Simulation summary

Q: What does DFT-PBEsol give for the Te$_\text{S}$ defect in Cu$_{3}$AlS$_{4}$ (I$\bar{4}$2m) (1 in 16)?
A: The average DOS within approximately ±0.4 eV of the Fermi level is 0.585 states/eV per atom.

Q: What does DFT (LDA) give for Ga$_{2}$STe$_{2}$(100) surface (Imm2) (6.2 Å film) (remark: doubtful: it includes the strain energy of another functional's geometry)?
A: The surface energy γ is 0.48 J/m2.

Q: What does WC give for the (11-20) surface of MgS2 (R-3m) (9.8 Å film) (remark: doubtful: it includes the strain energy of another functional's geometry)?
A: The surface energy γ is 0.64 J/m2.

Task: estimate the DFT-r2SCAN result for the neutral V$_\text{C}$ defect in Ta$_{2}$Nb$_{4}$CN$_{5}$ (P$\bar{6}$m2) (48-atom cell).
Answer: average outward displacement of the defect's nearest neighbors 0.035 Å and largest host-atom relaxation distance 0.036 Å

Task: estimate the DFT-r2SCAN result for the neutral Ne$_\text{i}$ defect in CsKNa$_{2}$Te$_{2}$ (P4mm) (24-atom cell).
Answer: largest host-atom relaxation distance 0.087 Å

Task: estimate the DFT-HSE06 result for LaRuCo$_{2}$(11$\bar{2}$0) surface (R3m) (8.3 Å film).
Answer: average DOS within approximately ±0.2 eV of the Fermi level 0.349 states/eV per atom, spin polarisation near the Fermi level -4.85 % and max. atomic spin moment m$_{s}$ 2.169 Bohr magnetons

Task: estimate the DFT-PBEsol result for the neutral V$_\text{Au}$ defect in AuSnSb (P3m1) (27-atom cell, from the pure elements) (remark: doubtful: the cell, or its vacuum, may be too small for this result).
Answer: defect formation enthalpy ΔH$_{f}$ 0.74 eV

Task: estimate the r²SCAN+D3(BJ) result for the neutral O$_\text{i}$ defect in RbLiTe (P4/nmm) (48-atom cell).
Answer: computed largest spacing between adjacent energy levels near the Fermi level 2.321 eV and computed ε(lowest unoccupied) − ε(highest occupied) 2.321 eV

Q: What does DFT-r2SCAN give for Ti$_{6}$CuGa$_{2}$ (P$\bar{6}$2m)?
A: The average DOS within approximately ±0.4 eV of the Fermi level is 1.049 states/eV per atom, the G$_{VRH}$ is 71.39 GPa, the VRH Young's modulus is 181.5 GPa, the elastic tensor component C$_{11}$ is 226.6 GPa, the elastic tensor component C$_{12}$ is 92.39 GPa and the elastic tensor component C$_{13}$ is 90.26 GPa.

Task: estimate the rVV10 result for BiSb$_{3}$S$_{3}$Te$_{3}$ (Pm) (remark: without LO-TO splitting).
Answer: highest-frequency Γ mode without LO–TO splitting 253 1/cm

Q: What does EAM (force field) give for Fe$_{6}$Co$_{2}$PdPtNi$_{6}$ (Fmm2)?
A: The G$_{VRH}$ is 50.61 GPa, the VRH Young's modulus is 136.8 GPa, the highest phonon frequency at q = 0 for the cell used in the calculation is 295.1 1/cm, the energy relative to the composition-weighted average of Fe$_{3}$CoPtNi$_{3}$ and Fe$_{3}$CoPdNi$_{3}$ in their Pmm2 forms is 4.913 meV/atom, the Poisson's ratio from the Hill-averaged bulk and shear moduli is 0.352 and the polycrystalline longitudinal sound velocity is 4.727 km/s.

Q: What does DFT-r2SCAN give for Ti$_{2}$MoPt (P4/mmm)?
A: The volume per atom is 15.6 Å3/atom.

Q: What does DFT-r2SCAN give for the Bi$_\text{Cu}$ defect in Cu$_{2}$GeS$_{3}$ (Imm2) (1 in 10)?
A: The average DOS within approximately ±0.4 eV of the Fermi level is 0.113 states/eV per atom.

Q: What does HISS give for an isolated sheet of USb$_{2}$O$_{6}$ (C2/m) (2 layers)?
A: The ionization energy is 6.83 eV.

Q: What does DFT-HSE06 give for a film, in (001) orientation, of Au$_{2}$Cu (about 11 Å thick, with Zn for the outermost Au)?
A: The work function is 3.70 eV.

Task: estimate the DFT-r2SCAN result for the Sr$_\text{La}$ defect in BaLaO (P4/nmm) (1 in 8).
Answer: average DOS within approximately ±0.4 eV of the Fermi level 1.008 states/eV per atom

Q: What does HSE06+D3(BJ) give for an isolated sheet of CaThI$_{6}$ (C2/m) (1 layer)?
A: The ionization energy is 7.06 eV.

Q: What does OFR2 give for FeCr2Se4 (C2/m)?
A: The net magnetic moment μ is 0.86 μB per atom.

Q: What does DFT (LDA) give for the (010) surface of CoPTe (P21/c) (8.7 Å film) (remark: doubtful: it includes the strain energy of another functional's geometry)?
A: The surface energy γ is 1.32 J/m2.

Task: estimate the PET-OMAD-S (machine-learned potential) result for the Al$_\text{Mg}$ defect in MgIrP (Pnma) (1 in 8) (remark: doubtful: it relaxed to a cell whose proportions differ from the given one's by over 8%).
Answer: ΔE$_{sub}$ 0.63 eV

Task: estimate the DFT-PBEsol result for Li2CaGe (Fm-3m).
Answer: average DOS within approximately ±0.4 eV of the Fermi level 0.119 states/eV per atom

Task: estimate the r²SCAN+D3(BJ)-ATM result for the Sb$_\text{S}$ defect (site 1 of 3) in In$_{5}$Ga$_{3}$Se$_{5}$S$_{3}$ (P3m1) (1 in 9).
Answer: ΔE$_{sub}$ 1.65 eV

Q: What does DFT-PBEsol give for ZnIn$_{4}$P$_{4}$S (R3m) (remark: without LO-TO splitting)?
A: The highest-frequency Γ mode without LO–TO splitting is 355 1/cm.

Task: estimate the MACE-MPA-0 (machine-learned potential) result for MgLaPt$_{2}$Al$_{2}$(10$\bar{1}$0) surface (P$\bar{3}$m1) (11.4 Å film).
Answer: surface energy γ 1.41 J/m2

Task: estimate the DFT-r2SCAN result for a (100) film of YRh2B2C (about 8 Å thick).
Answer: work function 4.36 eV

Task: estimate the MS0 result for Nb$_{2}$Ru$_{3}$Al(110) surface (P4/mmm) (4.4 Å film) (remark: doubtful: it includes the strain energy of another functional's geometry).
Answer: surface energy γ 2.35 J/m2

Task: estimate the HSE12s result for SnSi$_{2}$Ge$_{3}$(010) surface (Cmc2$_{1}$) (10.5 Å film, hydrogen-capped).
Answer: computed E$_{g}$ 0.57 eV

Task: estimate the HSEsol+SOC result for ZnInAsTe(11$\bar{2}$0) surface (R3m) (8.6 Å film).
Answer: computed direct band gap 1.650 eV

Task: estimate the PET-OMat-S (machine-learned potential) result for CdHg$_{5}$S$_{2}$Se$_{2}$Te$_{2}$ (C2).
Answer: compression modulus 41 GPa

Q: What does DFT-r2SCAN give for GdCr$_{2}$Si$_{2}$(100) surface (I4/mmm) (5.7 Å film) (remark: doubtful)?
A: The surface energy γ is 1.79 J/m2.

Q: What does DFT-r2SCAN give for a neutral Cu-on-Pt antisite (site 2 of 4) in Pt7Cu4 (P-1) (33-atom cell)?
A: The average outward displacement of the defect's nearest neighbors is -0.030 Å and the largest host-atom relaxation distance is 0.068 Å.

Task: estimate the DFT-r2SCAN result for a film, in (110) orientation, of CrZn$_{4}$ (about 13 Å thick ({210} on the underlying cubic axes)).
Answer: average DOS within approximately ±0.2 eV of the Fermi level 0.307 states/eV per atom and spin polarisation near the Fermi level -13.39 %